bare W(110), tetrakis(dimethylamido)hafnium adsorbed on a full inhibitor layer of butyl(dimethylamino)dimethylsilane (bound by SiMe2(nBu)(NMe2) → SiC8H20N* + ½ H2; 2.0 per nm²), less one molecule per cell,, 1.48 nm² cell, gas at 10 Pa by transition-state theory on optB88-vdW//r2SCAN+rVV10 (remark: not checked against measurements; with estimated vibrations) → log10(θ) at adsorption-desorption equilibrium for the intact molecule, 250 °C, reactions ignored -6.1
amorphous Si3N4 surface with 4.3 NH2 nm⁻² and 4.3 NH nm⁻², Mo(CO)6 adsorbed on a full inhibitor layer of benzenethiol (bound by PhSH + NH2* → C6H5S* + NH3; 3.4 per nm²), less one molecule per cell,, 10 Pa gas pressure, 1.16 nm² cell by transition-state theory on ωB97M-V//r2SCAN+rVV10 (remark: not checked against measurements; one patch of a glass that a learned potential made; the slab has a lower form; with estimated vibrations) → log10(θ) at adsorption-desorption equilibrium for the intact molecule, 250 °C, reactions ignored -8.3
clean Ru(0001), tetrakis(dimethylamido)hafnium adsorbed on a full inhibitor layer of butylamine (bound by BuNH2 → C4H10N* + ½ H2; 2.5 per nm²), 10 Pa gas pressure, 1.57 nm² cell by transition-state theory on r2SCAN+rVV10 (remark: not checked against measurements; with estimated vibrations) → log10(θ) at adsorption-desorption equilibrium for the intact molecule, 250 °C, reactions ignored -6.5
amorphous SiO2 surface bearing 4.1 OH groups per nm², p-toluidine adsorbed, 10 Pa gas pressure, 1.45 nm² cell by transition-state theory on HSE06-D3(BJ)//r2SCAN+rVV10 (remark: not checked against measurements; one patch of a glass that a learned potential made; the slab has a lower form) → log10(θ) at adsorption-desorption equilibrium for the intact molecule, 250 °C, reactions ignored -2.9
bare TiN(100), tricarbonyl(trimethylenemethane)ruthenium adsorbed on a full inhibitor layer of hexafluoroacetylacetone (enol) (bound by Hhfac → C5HO2F6* + ½ H2; 2.8 per nm²), 1.78 nm² cell, gas at 10 Pa by transition-state theory on rev-vdW-DF2//r2SCAN+rVV10 (remark: not checked against measurements; its electronic state is in doubt; with estimated vibrations) → log10(θ) at adsorption-desorption equilibrium for the intact molecule, 250 °C, reactions ignored -11.1
amorphous Al2O3 surface bearing 7.2 OH groups per nm², (1,3-cyclohexadiene)(p-cymene)ruthenium adsorbed, 10 Pa gas pressure, 1.11 nm² cell by transition-state theory on optB88-vdW//r2SCAN+rVV10 (remark: not checked against measurements; includes a surface proton's move; one patch of a glass that a learned potential made; the slab has a lower form) → log10(θ) at adsorption-desorption equilibrium for the intact molecule, 250 °C, reactions ignored -1.2
clean Mo(110), MoCl5 adsorbed on a full inhibitor layer of 2,2,6,6-tetramethyl-3,5-heptanedione (enol) (bound by Hthd → C11H19O2* + ½ H2; 1.3 per nm²), 10 Pa gas pressure, 1.54 nm² cell by transition-state theory on r2SCAN+rVV10 (remark: not checked against measurements; with estimated vibrations) → log10(θ) at adsorption-desorption equilibrium for the intact molecule, 400 °C, reactions ignored 0.0
clean Cu(111), tricarbonyl(trimethylenemethane)ruthenium adsorbed on a full inhibitor layer of 1,3-dimethylimidazol-2-ylidene (bound by IMe → C5H7N2* + ½ H2; 3.4 per nm²), less one molecule per cell,, 10 Pa gas pressure, 1.48 nm² cell by transition-state theory on rev-vdW-DF2//r2SCAN+rVV10 (remark: not checked against measurements; with estimated vibrations) → log10(θ) at adsorption-desorption equilibrium for the intact molecule, 250 °C, reactions ignored -10.5
amorphous TiO2 surface bearing 4.1 OH groups per nm², tetrakis(dimethylamido)hafnium adsorbed on a full inhibitor layer of 3-hexyne (bound by hexyne + H* → C6H11*; 2.7 per nm²), less one molecule per cell,, 10 Pa gas pressure, 1.46 nm² cell by transition-state theory on optB88-vdW//r2SCAN+rVV10 (remark: not checked against measurements; it binds more strongly between the inhibitors; one patch of a glass that a learned potential made; rates may be too high at low temperature; with estimated vibrations) → log10(θ) at adsorption-desorption equilibrium for the intact molecule, 250 °C, reactions ignored -5.2
amorphous HfO2 with 6.7 OH per nm², carrying the product of O-H* + RuO4 → O-RuO3(OH)*, H2 adsorbed, 10 Pa gas pressure, 1.19 nm² cell by transition-state theory on rev-vdW-DF2//r2SCAN+rVV10 (remark: not checked against measurements; one patch of a glass that a learned potential made) → log10(θ) at adsorption-desorption equilibrium for the intact molecule, 250 °C, reactions ignored -7.2
amorphous Ta2O5 surface bearing 4.7 OH groups per nm², tetrakis(dimethylamido)hafnium adsorbed, 10 Pa gas pressure, 1.27 nm² cell by transition-state theory on r2SCAN+rVV10 (remark: not checked against measurements; one patch of a glass that a learned potential made; the slab has a lower form) → log10(θ) at adsorption-desorption equilibrium for the intact molecule, 250 °C, reactions ignored 0.0
bare Co(0001), tetrakis(dimethylamido)hafnium adsorbed on a full inhibitor layer of acetylacetone (enol) (bound by Hacac → C5H7O2* + ½ H2; 2.7 per nm²), less one molecule per cell,, 1.47 nm² cell, gas at 10 Pa by transition-state theory on rev-vdW-DF2//r2SCAN+rVV10 (remark: not checked against measurements; with estimated vibrations) → log10(θ) at adsorption-desorption equilibrium for the intact molecule, 250 °C, reactions ignored -15.7
amorphous WO3 with 4.1 OH per nm² (a model of tungsten's native oxide), bis(ethylcyclopentadienyl)ruthenium adsorbed on a full inhibitor layer of acetic acid (bound by AcOH + OH* → C2H3O2* + H2O; 3.4 per nm²), less one molecule per cell,, 1.46 nm² cell, gas at 10 Pa by transition-state theory on HSE06-D3(BJ)//r2SCAN+rVV10 (remark: not checked against measurements; its electronic state is in doubt; one patch of a glass that a learned potential made; with estimated vibrations) → log10(θ) at adsorption-desorption equilibrium for the intact molecule, 250 °C, reactions ignored -4.7